crystal  symmetry  system  method  remark  result
HfS5Y2  #62  neutral Hf vacancy, Hf-rich  r2SCAN  -  energy of formation 8.26 eV
Cu3TaSe2S2  Pmn21  (230) surface  r2SCAN  perhaps lowered by a distortion  surface energy 0.23 J/m2